Calculated properties

SCAN+rVV10 gives gallium aluminum nitride (GaAl2N3) (space group P6_3mc, no. 186) (biaxially strained by -0.5% in the (0001) plane) a strain energy per atom of 1.475 meV/atom and an avg. in-plane stress (+ = tension) of -2.780 GPa.

r2SCAN meta-GGA predicts that wurtzite CdSe (+2% uniaxial deformation along [1-100], cell otherwise fixed) has a strain energy per atom of 2.123 meV/atom and a σ (uniaxial, tension positive) of 1.429 GPa.

r2SCAN meta-GGA gives Rb2SrCd2S4 (space group C2/m) (+1% biaxial strain in the (001) plane) a strain energy per atom of 1.172 meV/atom and an avg. in-plane stress (+ = tension) of 0.639 GPa.

r²SCAN+D3(BJ) gives Sn3SeS5 (space group R3) (-2.25% uniaxial strain along [11-20]) a strain energy per atom of 4.591 meV/atom and a σ (uniaxial, tension positive) of -2.788 GPa.

rVV10 gives SiTe (space group Cmc2_1, no. 36) (biaxially strained by -1% in the (010) plane) a strain energy per atom of 1.613 meV/atom and an avg. in-plane stress (+ = tension) of -0.860 GPa.

DFT-LDA predicts that aluminum tin telluride (AlSnTe3) (space group P-31m, no. 162) ((0001)-plane biaxial strain: +2%, cell clamped out of plane) has a strain energy per atom of 8.035 meV/atom and an avg. in-plane stress (+ = tension) of 2.110 GPa.

r²SCAN+D4+SOC predicts that As2Cd2PSbSi2 (space group C2, no. 5) (uniaxially strained by +2% along [010]) has a strain energy per atom of 2.006 meV/atom and a σ (uniaxial, tension positive) of 1.341 GPa.

r2SCAN meta-GGA gives Al2As2InN (space group P3m1, no. 156) ((0001)-plane biaxial strain: -1.5%, cell clamped out of plane) a strain energy per atom of 6.305 meV/atom and an avg. in-plane stress (+ = tension) of -3.363 GPa.

r2SCAN meta-GGA gives magnesium cadmium beryllium telluride (MgCd2Be2Te5) (space group I-4m2, no. 119) ([001], [110] shear strain component = +3.38%) a strain energy per atom of 2.430 meV/atom and a shear stress of 0.781 GPa.

GGA-PBEsol predicts that RbLi2BiBr3Cl3 (space group P1) (+1% biaxial strain in the (100) plane, other dimensions held) has a strain energy per atom of 0.578 meV/atom and an avg. in-plane stress (+ = tension) of 0.288 GPa.

HSE06 hybrid DFT predicts that YPd (space group Cmcm) (+2.4% uniaxial strain along [010]) (remark: doubtful) has a strain energy per atom of 2.901 meV/atom.

PET-OMAD-S (machine-learned potential) gives magnesium mercury beryllium sulfide (MgHgBeS3) (space group Imm2, no. 44) (biaxially strained by -3% in the (001) plane) a strain energy per atom of 8.842 meV/atom and an avg. in-plane stress (+ = tension) of -2.399 GPa.

r2SCAN meta-GGA predicts that BeSTe2Zn2 (space group P6_3mc, no. 186) (biaxially strained by -1.5% in the (11-20) plane) has a strain energy per atom of 4.123 meV/atom and an avg. in-plane stress (+ = tension) of -1.880 GPa.

rev-vdW-DF2 predicts that γ′-GaSe (biaxially strained by -1.5% in the (0001) plane) has a strain energy per atom of 4.332 meV/atom and an avg. in-plane stress (+ = tension) of -1.675 GPa.

r²SCAN+rVV10 gives Ga2Al2As3Sb (space group C2) (-3% biaxial strain in the (001) plane) a strain energy per atom of 18.82 meV/atom and an avg. in-plane stress (+ = tension) of -4.287 GPa.

HSE06 hybrid DFT gives C3GeSi4 (space group P-43m, no. 215) (biaxially strained by +1.6% in the (001) plane) a strain energy per atom of 6.540 meV/atom and an avg. in-plane stress (+ = tension) of 5.114 GPa.